Within PET-OMAD-S (machine-learned potential), Ti3W5 in Im-3m is found to have a formation energy from the elements of 0.01 eV/atom.
Na4CuI5 in Immm was studied in r2SCAN meta-GGA, where its lowest q = 0 optical phonon frequency ν_opt (minus sign if imaginary) equals -81.66 cm-1.
GeTe2 in P63mc was studied in r2SCAN+rVV10 (remark: doubtful), where its electronic DOS in a window of about ±0.2 eV centered on the Fermi energy equals 0.587 states/eV per atom.
Within HSE06 hybrid DFT, Pd4Pt4Ag in I4/mmm is found to have an electronic DOS in a window of about ±0.4 eV centered on the Fermi energy of 0.870 states/eV per atom and a ΔE_mix vs. I4/mmm Pt8Ag and I4/mmm Pd8Ag of -22.45 meV/atom.
Within optB88-vdW, Pb5SnS6 in P-3m1 (on the lattice of Pb5SnSe6) is found to have a calculated minimum direct band gap of 0.585 eV.
Within TM, ScInS2 in P63/mmc is found to have a harmonic mean of the directional hole effective masses of 0.281 m_0 and a ΔE (vs. R3m phase) of -13.97 meV/atom.
Within BEEF-vdW, Nb3Pd in Pm-3n is found to have a formation energy from the elements of -0.12 eV/atom.
Within r2SCAN meta-GGA, Sc3InGaN5 in R3m (remark: doubtful) is found to have a directionally averaged lattice thermal conductivity κL at 300 K of 6.823 W/(m K), a c-axis phonon thermal conductivity κph at T = 300 K of 3.861 W/(m K) and an average lattice thermal conductivity of the isotopically pure crystal at 300 K of 6.844 W/(m K).
Within vdW-DF2, HfZrPt2Se4Te4 in Cm is found to have a formation energy from the elements of -0.68 eV/atom.
SrPd2SiP in I4mm was studied in HSE06 hybrid DFT, where its formation energy from the elements equals -0.92 eV/atom.
Within DFT (PBEsol), Sr2CoZnO2Se2 in P3m1 (remark: not the ground state; doubtful: the cells may be in different spin or electronic states, so their differences needn't come from the stated change) is found to have a largest local spin magnetic moment μ_spin of 2.133 μB.
Al2BP2As in I-4m2 (-1% uniaxial strain along [100]) was studied in PBEsol+D3(BJ), where its volume per atom equals 17.6 A^3/atom.
Within r2SCAN meta-GGA, ScMo5 in C2/m (-0.75% biaxial strain in the (001) plane) is found to have an electronic DOS in a window of about ±0.2 eV centered on the Fermi energy of 0.657 states/eV per atom, a ΔE vs. the undeformed cell of 2.338 meV/atom and an average in-plane stress (tensile positive) of -3.062 GPa.
Within r2SCAN meta-GGA, HfS in I41md is found to have a crystal density of 10.22 g/cm^3, an average distance from each atom to its closest neighbor of 2.598 Å, a cell length a of 3.398 Å, a cell parameter along the c axis of 11.85 Å and a minimum distance from Hf to any other atom of 2.598 Å.
Sr2CrNbO6 in C2/m was studied in DFT (PBEsol) (remark: not the ground state), where its lowest q = 0 optical phonon frequency ν_opt (minus sign if imaginary) equals 40.54 cm-1.
Within HSE06 hybrid DFT, cubic Si3N4 (+3.6% shear strain between [001] and [110]) is found to have a calculated band gap of 4.33 eV. In the lab, unstrained Si3N4 (γ, spinel, Fd-3m) shows a band gap of 5.05 eV (direct).
ZnSiN2 in R3m was studied in PBEsol0, where its calculated minimum direct band gap equals 2.760 eV.
FeO2 in P42nm was studied in PBE0, where its largest local spin magnetic moment μ_spin equals 1.872 μB.
Sn2CN4 in Aea2 (+2.4% uniaxial strain along [001], other dimensions held) was studied in DFT (PBEsol), where its lowest q = 0 optical phonon frequency ν_opt (minus sign if imaginary) equals 34.03 cm-1, its mean electronic dielectric constant ε∞ equals 4.495 and its polarization-averaged long-wavelength refractive index equals 2.120.
Au3PSSe3 in Cm was studied in DFT (PBEsol), where its G_Hill equals 15.63 GPa, its Young's modulus E in the Hill approximation equals 41.40 GPa, its Poisson's ratio from the Hill-averaged bulk and shear moduli equals 0.325, its longitudinal wave velocity of the polycrystalline aggregate equals 2.713 km s⁻¹, its polycrystalline transverse sound velocity equals 1.382 km s⁻¹ and its Debye temperature derived from elastic moduli equals 163.1 K.
Ga2BN2P in Imm2 (+1% uniaxial strain along [001]) was studied in PET-MAD-S 1.6 (machine-learned potential), where its ΔE vs. the undeformed cell equals 0.837 meV/atom and its longitudinal stress in uniaxial tension (+) or compression (−) equals 2.379 GPa.
Within r2SCAN meta-GGA, Cd4Hg2STe5 in P3m1 (remark: without LO-TO splitting) is found to have a highest-frequency Γ mode without LO–TO splitting of 261 cm-1.
Sc3PdNi2 in P4/mmm was studied in MACE-MPA-0 (machine-learned potential), where its G_Hill equals 42.57 GPa, its Young's modulus E in the Hill approximation equals 112.8 GPa, its stiffness matrix element C11 equals 168.0 GPa, its stiffness matrix element C12 equals 73.42 GPa, its stiffness matrix element C13 equals 78.56 GPa and its stiffness matrix element C33 equals 167.5 GPa.
In2S2BrI in Cm was studied in DFT-LDA, where its compression modulus equals 23 GPa.